r2SCAN+rVV10 run on KNpTe₂ (potassium neptunium telluride) in R3̄m finished: net moment = 1.00 μB per atom
r2SCAN meta-GGA run on MgRuB₂ (magnesium ruthenium boride) in Pnma finished: permittivity at 633 nm (ε1) = 2.6, permittivity at 633 nm (ε2) = 15